{"formula": "reaction Co(Me-amd)2* + H* → Co(Me-amd)* + HMe-amd* on Co(0001)", "case": "HMe-amd: N,N'-dimethylacetamidine, Me-amd: N,N'-dimethylacetamidinate", "xc": "r2SCAN+rVV10//rev-vdW-DF2", "remark": "this method puts whole depositions too far uphill; its magnetic state may differ from rev-vdW-DF2's", "surface reaction energy ΔE, each adsorbate in its own cell [eV]": 0.25}
{"formula": "otherwise clean GaN(10-10) surface", "case": "reaction H* + H* → H2(g) (recombinative desorption) at two top atoms that face each other across a trough (Ga-H and N-H), 1.32 nm² supercell", "xc": "r2SCAN+rVV10", "remark": "not checked against measurements", "overall reaction energy, products separated [eV]": 1.44, "reaction energy, final state = products on the surface before desorption [eV]": 1.28, "E_des of the gaseous product [eV]": 0.17}
{"formula": "reaction Rh(MeCp)(chd)* + O* → Rh(cyclo[C(CH2)CHCHCHCH])(chd)* + OH* on Rh(100)", "case": "chd: 1,3-cyclohexadiene", "xc": "optB88-vdW//rev-vdW-DF2", "remark": "this method puts whole depositions too far uphill; an adsorbed state has a lower form, perhaps behind a barrier; an adsorbate's ring lies on the surface, and has nearly left its metal", "surface reaction energy ΔE, each adsorbate in its own cell [eV]": -3.11}
{"formula": "CH2C(CH2)NCHCH_ad → CH2C(CH2)N_ad + C2H2_ad on NiSi(010) (Ni/Si-term., b < a < c)", "xc": "optB88-vdW//rev-vdW-DF2", "remark": "not checked against measurements", "surface reaction energy ΔE, each adsorbate in its own cell [eV]": -0.20}